DFT results

Within LDA on r2SCAN+rVV10 geometries, a free-standing (011) slab of monoclinic (P21/c) HfO₂ with 8 cation layers (5 H₂O adsorbed on each surface per 37 Å² cell) (remark: the same calculation in r2SCAN+rVV10 missed its lab check) is found to have a surface energy (mean of both faces, relative to the crystal and free H2O at 0 K) of -1.41 J/m2 and an energy change from the bare film (per H2O taken up, negative if favorable) of -1.510 eV.
a free-standing (011) film of 8 cation layers cut from polar orthorhombic (Pca21) Hf0.5Zr0.5O2 (polar axis c, Hf and Zr in alternate planes, at -3% biaxial strain, with 1 × (OH⁻ added on the positive face and H⁺ added on the negative face) per 35 Å² cell) was studied in HSE06 on r2SCAN+rVV10 geometries (remark: not checked against measurements), where its surface energy (mean of both faces, relative to the equally strained crystal and free H2O at 0 K) equals 1.04 J/m2, its energy relative to the bulk monoclinic (P21/c) phase without strain and free H2O at 0 K equals 427.4 meV per cation and its energy of the equally strained crystal that it was cut from relative to the bulk monoclinic (P21/c) phase without strain equals 141.5 meV per cation.
a free-standing (011) slab of monoclinic (P21/c) ZrO₂ with 8 cation layers (εxx = εyy = +3%, clean slab) was studied in r2SCAN on r2SCAN+rVV10 geometries (remark: not checked against measurements), where its surface energy (mean of both faces, relative to the equally strained crystal) equals 1.47 J/m2, its energy relative to the bulk monoclinic (P21/c) phase without strain equals 503.3 meV per cation, its energy of the equally strained crystal that it was cut from relative to the bulk monoclinic (P21/c) phase without strain equals 43.4 meV per cation and its magnitude of the difference between its faces' vacuum levels equals 0.00 eV.